* bare (110)-oriented copper surface, surface Cu atom (bonded to 11 Cu, and to Si of the adsorbate; 1.2 Å below the adsorbate-free surface's top heavy atom) beside the adsorbed product of the step SiH2Cl2 → SiH2Cl* + Cl*, at a coverage of 0.93/nm²: PBEsol ΔSCF on r2SCAN+rVV10 geometries (remark: its lab check passed, but had no case like this; the product may have lower forms) core-level Cu 2p3/2 binding energy (from the Fermi level, calibrated to one measured line) 933.10 eV, core-level Cu 2p3/2 binding-energy shift (relative to the substrate's own line) 0.29 eV